{"formula": "LiAuCl4", "sg": "C2/c", "xc": "r2SCAN+rVV10", "shortest Au–Cl distance [angstrom]": 2.31, "shortest Li–Cl distance [angstrom]": 2.51}
{"formula": "SrTe₂O₅", "sg": "P2₁/c", "xc": "DFT (r2SCAN)", "bulk modulus K [GPa]": 25}
{"formula": "Mg7Ga2Al2", "sg": "C2/m", "xc": "DFT (r2SCAN)", "optical absorption per unit volume of a small spherical particle in water between 400 and 700 nm [μm²/μm³]": 6.3, "optical absorption per unit volume of a small spherical particle in water between 700 and 1350 nm [μm²/μm³]": 1.7}
{"formula": "Ba2(C2HO4)2(C2O4)·2H2O", "sg": "P21/c", "xc": "r2SCAN+rVV10", "mean Bader charge on barium atoms [e]": 1.71, "mean Bader charge on hydrogen atoms [e]": 0.65, "mean Bader charge on carbon atoms [e]": 1.74, "mean Bader charge on oxygen atoms [e]": -1.27}